Task: estimate the DFT-r2SCAN result for O<sub>6</sub>Sn<sub>2</sub>Zr (P-31m, trigonal) (at T = 300 K).
Answer: 100 × F<sub>cubic</sub>/F<sub>harmonic</sub> at classical thermal displacements 13, Γ<sub>4ph</sub> as a percentage of Γ<sub>total</sub> for heat-carrying phonons 2 and wave-like tunneling share of κ<sub>L</sub> in percent 2

Task: estimate the DFT-r2SCAN result for CaGa2S4 (Cccm) (at 300 K).
Answer: 100 × F<sub>cubic</sub>/F<sub>harmonic</sub> at classical thermal displacements 17, Γ<sub>4ph</sub> as a percentage of Γ<sub>total</sub> for heat-carrying phonons 9 and wave-like tunneling share of κ<sub>L</sub> in percent 6

Task: estimate the DFT-r2SCAN result for vuagnatite (AlCaHO<sub>5</sub>Si) (at T = 300 K).
Answer: 100 × F<sub>cubic</sub>/F<sub>harmonic</sub> at classical thermal displacements 13, Γ<sub>4ph</sub> as a percentage of Γ<sub>total</sub> for heat-carrying phonons 4 and wave-like tunneling share of κ<sub>L</sub> in percent 7

Q: What does DFT-r2SCAN give for BeSiAsP (I212121) (at 300 K)?
A: The 100 × F<sub>cubic</sub>/F<sub>harmonic</sub> at classical thermal displacements is 14, the Γ<sub>4ph</sub> as a percentage of Γ<sub>total</sub> for heat-carrying phonons is 7 and the wave-like tunneling share of κ<sub>L</sub> in percent is 0.00.

Task: estimate the DFT-r2SCAN result for Al<sub>5</sub>La<sub>3</sub>O<sub>12</sub> garnet (at T = 600 K).
Answer: 100 × F<sub>cubic</sub>/F<sub>harmonic</sub> at classical thermal displacements 19, Γ<sub>4ph</sub> as a percentage of Γ<sub>total</sub> for heat-carrying phonons 6 and wave-like tunneling share of κ<sub>L</sub> in percent 28

Task: estimate the DFT-r2SCAN result for Pr<sub>2</sub>S<sub>5</sub>Th (Pnma, orthorhombic) (at T = 300 K).
Answer: 100 × F<sub>cubic</sub>/F<sub>harmonic</sub> at classical thermal displacements 16, Γ<sub>4ph</sub> as a percentage of Γ<sub>total</sub> for heat-carrying phonons 4 and wave-like tunneling share of κ<sub>L</sub> in percent 10

Q: What does DFT-r2SCAN give for AlCuSTe (Cc, monoclinic) (at T = 600 K)?
A: The 100 × F<sub>cubic</sub>/F<sub>harmonic</sub> at classical thermal displacements is 28, the Γ<sub>4ph</sub> as a percentage of Γ<sub>total</sub> for heat-carrying phonons is 18 and the wave-like tunneling share of κ<sub>L</sub> in percent is 4.

Q: What does DFT-r2SCAN give for BaMg<sub>2</sub>Si<sub>2</sub>Sr (P4mm, tetragonal) (at T = 600 K)?
A: The 100 × F<sub>cubic</sub>/F<sub>harmonic</sub> at classical thermal displacements is 25, the Γ<sub>4ph</sub> as a percentage of Γ<sub>total</sub> for heat-carrying phonons is 8 and the wave-like tunneling share of κ<sub>L</sub> in percent is 8.

Q: What does DFT-r2SCAN give for AgBa<sub>4</sub>CuO<sub>6</sub> (Cmcm, orthorhombic) (at T = 600 K)?
A: The 100 × F<sub>cubic</sub>/F<sub>harmonic</sub> at classical thermal displacements is 27, the Γ<sub>4ph</sub> as a percentage of Γ<sub>total</sub> for heat-carrying phonons is 11 and the wave-like tunneling share of κ<sub>L</sub> in percent is 21.

Q: What does r2SCAN+rVV10 give for cubic Ca<sub>3</sub>Cl<sub>3</sub>P (at T = 600 K)?
A: The 100 × F<sub>cubic</sub>/F<sub>harmonic</sub> at classical thermal displacements is 26, the Γ<sub>4ph</sub> as a percentage of Γ<sub>total</sub> for heat-carrying phonons is 38 and the wave-like tunneling share of κ<sub>L</sub> in percent is 14.

Q: What does DFT-r2SCAN give for CeFS (P4/nmm, tetragonal) (at T = 600 K)?
A: The 100 × F<sub>cubic</sub>/F<sub>harmonic</sub> at classical thermal displacements is 21, the Γ<sub>4ph</sub> as a percentage of Γ<sub>total</sub> for heat-carrying phonons is 10 and the wave-like tunneling share of κ<sub>L</sub> in percent is 10.

Task: estimate the r2SCAN+rVV10 result for TlDySe2 (R-3m) (at 300 K).
Answer: 100 × F<sub>cubic</sub>/F<sub>harmonic</sub> at classical thermal displacements 21, Γ<sub>4ph</sub> as a percentage of Γ<sub>total</sub> for heat-carrying phonons 21 and wave-like tunneling share of κ<sub>L</sub> in percent 4

Task: estimate the r2SCAN+rVV10 result for CdI2-type MgI2 (P-3m1) (at 300 K).
Answer: 100 × F<sub>cubic</sub>/F<sub>harmonic</sub> at classical thermal displacements 21, Γ<sub>4ph</sub> as a percentage of Γ<sub>total</sub> for heat-carrying phonons 11 and wave-like tunneling share of κ<sub>L</sub> in percent 3

Q: What does r2SCAN+U give for LiFe5O8 (P4332) (at 300 K)?
A: The 100 × F<sub>cubic</sub>/F<sub>harmonic</sub> at classical thermal displacements is 17, the Γ<sub>4ph</sub> as a percentage of Γ<sub>total</sub> for heat-carrying phonons is 3 and the wave-like tunneling share of κ<sub>L</sub> in percent is 5.

Task: estimate the DFT-r2SCAN result for BaIn<sub>6</sub>O<sub>12</sub>Sr<sub>2</sub> (P-6, hexagonal) (at T = 300 K).
Answer: 100 × F<sub>cubic</sub>/F<sub>harmonic</sub> at classical thermal displacements 17, Γ<sub>4ph</sub> as a percentage of Γ<sub>total</sub> for heat-carrying phonons 7 and wave-like tunneling share of κ<sub>L</sub> in percent 10

Task: estimate the r2SCAN+rVV10 result for AlBS<sub>3</sub> (Cmc2<sub>1</sub>, orthorhombic) (at T = 600 K).
Answer: 100 × F<sub>cubic</sub>/F<sub>harmonic</sub> at classical thermal displacements 20, Γ<sub>4ph</sub> as a percentage of Γ<sub>total</sub> for heat-carrying phonons 6 and wave-like tunneling share of κ<sub>L</sub> in percent 3

Task: estimate the DFT-r2SCAN result for AgPt<sub>2</sub>Se<sub>3</sub> (P-3m1, trigonal) (at T = 600 K).
Answer: 100 × F<sub>cubic</sub>/F<sub>harmonic</sub> at classical thermal displacements 25, Γ<sub>4ph</sub> as a percentage of Γ<sub>total</sub> for heat-carrying phonons 32 and wave-like tunneling share of κ<sub>L</sub> in percent 18

Task: estimate the DFT-r2SCAN result for BaO<sub>6</sub>TeTi (P312, trigonal) (at T = 300 K).
Answer: 100 × F<sub>cubic</sub>/F<sub>harmonic</sub> at classical thermal displacements 14, Γ<sub>4ph</sub> as a percentage of Γ<sub>total</sub> for heat-carrying phonons 7 and wave-like tunneling share of κ<sub>L</sub> in percent 3

Task: estimate the r2SCAN+U result for CoO<sub>6</sub>PdPt<sub>2</sub> (Cmmm, orthorhombic) (at T = 300 K).
Answer: 100 × F<sub>cubic</sub>/F<sub>harmonic</sub> at classical thermal displacements 12, Γ<sub>4ph</sub> as a percentage of Γ<sub>total</sub> for heat-carrying phonons 8 and wave-like tunneling share of κ<sub>L</sub> in percent 1

Task: estimate the DFT-r2SCAN result for BaCaTi2O6 (Amm2) (calculated at 600 K).
Answer: 100 × F<sub>cubic</sub>/F<sub>harmonic</sub> at classical thermal displacements 21, Γ<sub>4ph</sub> as a percentage of Γ<sub>total</sub> for heat-carrying phonons 13 and wave-like tunneling share of κ<sub>L</sub> in percent 29

Task: estimate the DFT-r2SCAN result for K2Na2CeO4 (C2/m) (at 600 K).
Answer: 100 × F<sub>cubic</sub>/F<sub>harmonic</sub> at classical thermal displacements 27, Γ<sub>4ph</sub> as a percentage of Γ<sub>total</sub> for heat-carrying phonons 11 and wave-like tunneling share of κ<sub>L</sub> in percent 18

Q: What does DFT-r2SCAN give for B6C (R-3m) (at 300 K)?
A: The 100 × F<sub>cubic</sub>/F<sub>harmonic</sub> at classical thermal displacements is 13, the Γ<sub>4ph</sub> as a percentage of Γ<sub>total</sub> for heat-carrying phonons is 1 and the wave-like tunneling share of κ<sub>L</sub> in percent is 0.00.

Task: estimate the DFT-r2SCAN result for NaO<sub>4</sub>SiY (Pnma, orthorhombic) (at T = 300 K).
Answer: 100 × F<sub>cubic</sub>/F<sub>harmonic</sub> at classical thermal displacements 15, Γ<sub>4ph</sub> as a percentage of Γ<sub>total</sub> for heat-carrying phonons 6 and wave-like tunneling share of κ<sub>L</sub> in percent 7

Task: estimate the r2SCAN+rVV10 result for CaSr<sub>4</sub>Te<sub>5</sub> (I4/mmm, tetragonal) (at T = 600 K).
Answer: 100 × F<sub>cubic</sub>/F<sub>harmonic</sub> at classical thermal displacements 26, Γ<sub>4ph</sub> as a percentage of Γ<sub>total</sub> for heat-carrying phonons 22 and wave-like tunneling share of κ<sub>L</sub> in percent 8

Task: estimate the DFT-r2SCAN result for CeNa<sub>2</sub>S<sub>3</sub> (C2/m, monoclinic) (at T = 300 K).
Answer: 100 × F<sub>cubic</sub>/F<sub>harmonic</sub> at classical thermal displacements 20, Γ<sub>4ph</sub> as a percentage of Γ<sub>total</sub> for heat-carrying phonons 12 and wave-like tunneling share of κ<sub>L</sub> in percent 11

Q: What does r2SCAN+U give for BiFeO<sub>6</sub>Sr<sub>2</sub> (P2<sub>1</sub>/c, monoclinic) (at T = 300 K)?
A: The 100 × F<sub>cubic</sub>/F<sub>harmonic</sub> at classical thermal displacements is 17, the Γ<sub>4ph</sub> as a percentage of Γ<sub>total</sub> for heat-carrying phonons is 9 and the wave-like tunneling share of κ<sub>L</sub> in percent is 16.

Q: What does r2SCAN+rVV10 give for Se<sub>4</sub>Y<sub>2</sub>Zn spinel (at T = 300 K)?
A: The 100 × F<sub>cubic</sub>/F<sub>harmonic</sub> at classical thermal displacements is 20, the Γ<sub>4ph</sub> as a percentage of Γ<sub>total</sub> for heat-carrying phonons is 9 and the wave-like tunneling share of κ<sub>L</sub> in percent is 5.

Task: estimate the r2SCAN+U result for Ca2V3O8 (C2/m) (at 600 K).
Answer: 100 × F<sub>cubic</sub>/F<sub>harmonic</sub> at classical thermal displacements 21, Γ<sub>4ph</sub> as a percentage of Γ<sub>total</sub> for heat-carrying phonons 9 and wave-like tunneling share of κ<sub>L</sub> in percent 26

Q: What does DFT-r2SCAN give for RhSSb (Pca2<sub>1</sub>, orthorhombic) (at T = 300 K)?
A: The 100 × F<sub>cubic</sub>/F<sub>harmonic</sub> at classical thermal displacements is 13, the Γ<sub>4ph</sub> as a percentage of Γ<sub>total</sub> for heat-carrying phonons is 2 and the wave-like tunneling share of κ<sub>L</sub> in percent is 0.00.

Q: What does r2SCAN+rVV10 give for PSbSr<sub>2</sub>Zn (Cmc2<sub>1</sub>, orthorhombic) (at T = 300 K)?
A: The 100 × F<sub>cubic</sub>/F<sub>harmonic</sub> at classical thermal displacements is 19, the Γ<sub>4ph</sub> as a percentage of Γ<sub>total</sub> for heat-carrying phonons is 8 and the wave-like tunneling share of κ<sub>L</sub> in percent is 4.

Q: What does r2SCAN+U give for Bi2NiMnO6 (C2/c) (at 300 K)?
A: The 100 × F<sub>cubic</sub>/F<sub>harmonic</sub> at classical thermal displacements is 15, the Γ<sub>4ph</sub> as a percentage of Γ<sub>total</sub> for heat-carrying phonons is 14 and the wave-like tunneling share of κ<sub>L</sub> in percent is 19.

Task: estimate the DFT-r2SCAN result for Rh3VS4 (P-43m) (at 600 K).
Answer: 100 × F<sub>cubic</sub>/F<sub>harmonic</sub> at classical thermal displacements 27, Γ<sub>4ph</sub> as a percentage of Γ<sub>total</sub> for heat-carrying phonons 24 and wave-like tunneling share of κ<sub>L</sub> in percent 15